derived from a search for surface states (r²SCAN) run on orthorhombic ZnAl2P2S in #29 finished: fraction of the bulk semilocal band gap retained at the surface = 99 %
derived from a search for surface states (r²SCAN+rVV10) run on tetragonal Ag2ZnBe3Al2Te8 in #81 (remark: may differ on a face or cut of like energy) finished: fraction of the bulk semilocal band gap retained at the surface = 87 %
derived from a search for surface states (r²SCAN+rVV10) run on monoclinic Mg2ZnBeTe4 in #6 (remark: may differ on a face or cut of like energy) finished: fraction of the bulk semilocal band gap retained at the surface = 100 %
derived from a search for surface states (r²SCAN) run on orthorhombic CdSiAs2 in #33 (remark: may differ on a face or cut of like energy) finished: fraction of the bulk semilocal band gap retained at the surface = 98 %
derived from a search for surface states (r²SCAN) run on orthorhombic ordered In0.5Al0.5P in #31 (remark: may differ on a face or cut of like energy) finished: fraction of the bulk semilocal band gap retained at the surface = 92 %
derived from a search for surface states (r²SCAN) run on InGaAl2Te6 in P1 (remark: may differ on a face or cut of like energy) finished: fraction of the bulk semilocal band gap retained at the surface = 100 %
derived from a search for surface states (r²SCAN) run on monoclinic ZnBeS2 in #8 finished: fraction of the bulk semilocal band gap retained at the surface = 91 %
derived from a search for surface states (r²SCAN) run on tetragonal ordered BeSe0.5S0.5 in #122 (remark: may differ on a face or cut of like energy) finished: fraction of the bulk semilocal band gap retained at the surface = 93 %